Simulation summary

Crystal & Space group & Functional & Remark & Result \\
\hline
Cu2InAlSe3S & P1 & DFT-LDA & doubtful: it includes the strain energy of another functional's geometry & E_mix (ref. Cu2InAlS4 and Cu2InAlSe4, both I-4) 2.670 meV atom⁻¹ \\
Ba3CaSi8 & R32, no. 155 & MACE-MPA-0 (machine-learned potential) & - & transverse acoustic velocity vT in polycrystalline form 2.346 km/s; ΘD (elastic) 270.4 K \\